KLiAu2S2 [Amm2], +0.8% biaxial strain in the (001) plane; GW (G₀W₀@PBE); calculated lowest direct band-gap energy E_dir 3.126 eV
Zn2SSe [No. 156], +4.5% [11-20] uniaxial strain; DFT (PBEsol); calculated VBM–CBM gap 1.14 eV
WMo3S6Se2 [No. 8], at 1.5 gigapascals; TASK; directionally averaged hole effective mass (harmonic mean) 0.663 m₀
ZrSi2O6 [No. 21]; r2SCAN meta-GGA (remark: doubtful); directionally averaged hole effective mass (harmonic mean) 1.951 m₀
Co4GeSi3 [No. 4], at 5 gigapascals; DFT-LDA; N(E) within ~0.4 eV of E_F 0.381 states/eV per atom
Tl2Cr2As2O7 [P1]; r2SCAN meta-GGA; largest atomic spin magnetic moment 2.920 μ_B
Hg2ZnTe3 [No. 5], under biaxial strain of -1% in the (001) plane; Stillinger-Weber (force field) (remark: doubtful: it relaxed to a cell whose proportions differ from the given one's by over 8%); mean in-plane stress σ_∥ (positive = tensile) -0.066 GPa
Ga3AlO6 [No. 8], +1.5% [001] uniaxial strain; DFT (PBE); maximum first-shell O–neighbour separation r_max 2.106 Å; strain averaged over the two transverse directions -0.467 %